Calculations on electrons in Ge3Sb4O12 (space group I-43d) with HSE06 + SOC yield a Seebeck coefficient at 600 K and a carrier concentration of 1e+18 cm⁻³ of -745 μV/K, a Seebeck coefficient at 600 K and a carrier concentration of 1e+19 cm⁻³ of -546 μV/K, a Seebeck coefficient at 600 K and a carrier concentration of 1e+20 cm⁻³ of -348 μV/K and a Seebeck coefficient at 600 K and a carrier concentration of 1e+21 cm⁻³ of -150 μV/K.
With r2SCAN + SOC, we obtain for holes in BiZnF5 (space group C2/c) a Seebeck coefficient at 600 K and a carrier concentration of 1e+18 cm⁻³ of 746 μV/K, a Seebeck coefficient at 600 K and a carrier concentration of 1e+19 cm⁻³ of 548 μV/K, a Seebeck coefficient at 600 K and a carrier concentration of 1e+20 cm⁻³ of 350 μV/K and a Seebeck coefficient at 600 K and a carrier concentration of 1e+21 cm⁻³ of 154 μV/K.
With HSE06 + SOC, we obtain for p-type carriers in SrBiVO<sub>5</sub> (space group No. 2) a Seebeck coefficient at 600 K and a carrier concentration of 1e+18 cm⁻³ of 710 μV/K, a Seebeck coefficient at 600 K and a carrier concentration of 1e+19 cm⁻³ of 512 μV/K, a Seebeck coefficient at 600 K and a carrier concentration of 1e+20 cm⁻³ of 315 μV/K and a Seebeck coefficient at 600 K and a carrier concentration of 1e+21 cm⁻³ of 129 μV/K.
Calculations on holes in LaHBr2 (space group P63/mmc) with r2SCAN + SOC yield a Seebeck coefficient at 600 K and a carrier concentration of 1e+18 cm⁻³ of 767 μV/K, a Seebeck coefficient at 600 K and a carrier concentration of 1e+19 cm⁻³ of 569 μV/K, a Seebeck coefficient at 600 K and a carrier concentration of 1e+20 cm⁻³ of 371 μV/K and a Seebeck coefficient at 600 K and a carrier concentration of 1e+21 cm⁻³ of 175 μV/K.
Calculations on holes in MoSBr (space group F-43m) with HSE06 + SOC (remark: The holes are so heavy that they may hop rather than move in bands, which the calculation assumes) yield a Seebeck coefficient at 600 K and a carrier concentration of 1e+18 cm⁻³ of 800 μV/K, a Seebeck coefficient at 600 K and a carrier concentration of 1e+19 cm⁻³ of 602 μV/K, a Seebeck coefficient at 600 K and a carrier concentration of 1e+20 cm⁻³ of 403 μV/K and a Seebeck coefficient at 600 K and a carrier concentration of 1e+21 cm⁻³ of 203 μV/K.
Calculations on negative charge carriers (e⁻) in ordered Mg<sub>0.5</sub>Cd<sub>0.5</sub>Te (space group No. 115) with HSE06 + SOC yield a Seebeck coefficient at 600 K and a carrier concentration of 1e+18 cm⁻³ of -345 μV/K, a Seebeck coefficient at 600 K and a carrier concentration of 1e+19 cm⁻³ of -163 μV/K and a Seebeck coefficient at 600 K and a carrier concentration of 1e+20 cm⁻³ of -56 μV/K.
With r2SCAN + SOC, we obtain for p-type carriers in BaAuScSe<sub>3</sub> (space group No. 11) (remark: The undoped crystal's own electrons and holes change the coefficient by 10 μV/K or more up to 10¹⁹ per cm³ at 600 K and up to 10²⁰ at 900 K, and the second set's often at heavier doping and lower temperature too. Those values, of which some even have their sign reversed, hang on the gap, and on giving electrons and holes the same relaxation time. r2SCAN usually makes a gap too narrow. HSE06 gives these bands a gap of 0.87 eV) a Seebeck coefficient at 600 K and a carrier concentration of 1e+18 cm⁻³ of 90 μV/K, a Seebeck coefficient at 600 K and a carrier concentration of 1e+19 cm⁻³ of 331 μV/K, a Seebeck coefficient at 600 K and a carrier concentration of 1e+20 cm⁻³ of 176 μV/K and a Seebeck coefficient at 600 K and a carrier concentration of 1e+21 cm⁻³ of 35 μV/K.
With r2SCAN + SOC, we obtain for p-type carriers in Cu<sub>2</sub>ZnGeSe<sub>2</sub>S<sub>2</sub> (space group No. 42) (remark: The undoped crystal's own electrons and holes change the coefficient by 10 μV/K or more up to 10¹⁸ per cm³ at 600 K and up to 10¹⁹ at 900 K, and the second set's often at heavier doping and lower temperature too. Those values, of which some even have their sign reversed, hang on the gap, and on giving electrons and holes the same relaxation time. r2SCAN usually makes a gap too narrow. HSE06 gives these bands a gap of 1.13 eV) a Seebeck coefficient at 600 K and a carrier concentration of 1e+18 cm⁻³ of 200 μV/K, a Seebeck coefficient at 600 K and a carrier concentration of 1e+19 cm⁻³ of 419 μV/K, a Seebeck coefficient at 600 K and a carrier concentration of 1e+20 cm⁻³ of 249 μV/K and a Seebeck coefficient at 600 K and a carrier concentration of 1e+21 cm⁻³ of 128 μV/K.
Calculations on electrons in In3AsTe3 (space group Cm) with r2SCAN + SOC (remark: The undoped crystal's own electrons and holes change the coefficient by 10 μV/K or more up to 10¹⁸ per cm³ at 300 K, up to 10¹⁹ at 600 K and up to 10¹⁹ at 900 K, and the second set's often at heavier doping and lower temperature too. Those values hang on the gap, and on giving electrons and holes the same relaxation time. r2SCAN usually makes a gap too narrow. HSE06 gives these bands a gap of 0.37 eV) yield a Seebeck coefficient at 600 K and a carrier concentration of 1e+18 cm⁻³ of -86 μV/K, a Seebeck coefficient at 600 K and a carrier concentration of 1e+19 cm⁻³ of -108 μV/K and a Seebeck coefficient at 600 K and a carrier concentration of 1e+20 cm⁻³ of -65 μV/K.
Calculations on negative charge carriers (e⁻) in Ca<sub>3</sub>P<sub>4</sub> (space group No. 43) with HSE06 + SOC yield a Seebeck coefficient at 600 K and a carrier concentration of 1e+18 cm⁻³ of -642 μV/K, a Seebeck coefficient at 600 K and a carrier concentration of 1e+19 cm⁻³ of -444 μV/K, a Seebeck coefficient at 600 K and a carrier concentration of 1e+20 cm⁻³ of -250 μV/K and a Seebeck coefficient at 600 K and a carrier concentration of 1e+21 cm⁻³ of -85 μV/K.
Calculations on p-type carriers in chalcopyrite CuGaSe<sub>2</sub> (space group No. 122) with r2SCAN + SOC (remark: The undoped crystal's own electrons and holes change the coefficient by 10 μV/K or more up to 10¹⁸ per cm³ at 600 K and up to 10¹⁹ at 900 K, and the second set's often at heavier doping and lower temperature too. Those values, of which some even have their sign reversed, hang on the gap, and on giving electrons and holes the same relaxation time. r2SCAN usually makes a gap too narrow. HSE06 gives these bands a gap of 1.30 eV) yield a Seebeck coefficient at 600 K and a carrier concentration of 1e+18 cm⁻³ of 591 μV/K, a Seebeck coefficient at 600 K and a carrier concentration of 1e+19 cm⁻³ of 436 μV/K, a Seebeck coefficient at 600 K and a carrier concentration of 1e+20 cm⁻³ of 257 μV/K and a Seebeck coefficient at 600 K and a carrier concentration of 1e+21 cm⁻³ of 120 μV/K.
With HSE06 + SOC, we obtain for negative charge carriers (e⁻) in AgCuCdSiSe<sub>4</sub> (space group No. 82) a Seebeck coefficient at 600 K and a carrier concentration of 1e+18 cm⁻³ of -334 μV/K, a Seebeck coefficient at 600 K and a carrier concentration of 1e+19 cm⁻³ of -154 μV/K and a Seebeck coefficient at 600 K and a carrier concentration of 1e+20 cm⁻³ of -49 μV/K.
With r2SCAN + SOC, we obtain for negative charge carriers (e⁻) in ordered In<sub>0.5</sub>Al<sub>0.5</sub>S (space group No. 15) (remark: The undoped crystal's own electrons and holes change the coefficient by 10 μV/K or more up to 10¹⁸ per cm³ at 900 K, and the second set's often at heavier doping and lower temperature too. Those values hang on the gap, and on giving electrons and holes the same relaxation time. r2SCAN usually makes a gap too narrow. HSE06 gives these bands a gap of 0.92 eV) a Seebeck coefficient at 600 K and a carrier concentration of 1e+18 cm⁻³ of -421 μV/K, a Seebeck coefficient at 600 K and a carrier concentration of 1e+19 cm⁻³ of -233 μV/K and a Seebeck coefficient at 600 K and a carrier concentration of 1e+20 cm⁻³ of -88 μV/K.
With r2SCAN + SOC, we obtain for p-type carriers in ordered MgSe<sub>0.5</sub>S<sub>0.5</sub> (space group No. 115) a Seebeck coefficient at 600 K and a carrier concentration of 1e+18 cm⁻³ of 772 μV/K, a Seebeck coefficient at 600 K and a carrier concentration of 1e+19 cm⁻³ of 574 μV/K, a Seebeck coefficient at 600 K and a carrier concentration of 1e+20 cm⁻³ of 379 μV/K and a Seebeck coefficient at 600 K and a carrier concentration of 1e+21 cm⁻³ of 198 μV/K.
Calculations on electrons in Sr2SnS3 (space group Immm) with r2SCAN + SOC yield a Seebeck coefficient at 600 K and a carrier concentration of 1e+18 cm⁻³ of -622 μV/K, a Seebeck coefficient at 600 K and a carrier concentration of 1e+19 cm⁻³ of -424 μV/K, a Seebeck coefficient at 600 K and a carrier concentration of 1e+20 cm⁻³ of -233 μV/K and a Seebeck coefficient at 600 K and a carrier concentration of 1e+21 cm⁻³ of -71 μV/K.
Calculations on p-type carriers in SrCl<sub>2</sub>·2H<sub>2</sub>O (space group No. 15) with HSE06 + SOC yield a Seebeck coefficient at 600 K and a carrier concentration of 1e+18 cm⁻³ of 730 μV/K, a Seebeck coefficient at 600 K and a carrier concentration of 1e+19 cm⁻³ of 532 μV/K, a Seebeck coefficient at 600 K and a carrier concentration of 1e+20 cm⁻³ of 335 μV/K and a Seebeck coefficient at 600 K and a carrier concentration of 1e+21 cm⁻³ of 146 μV/K.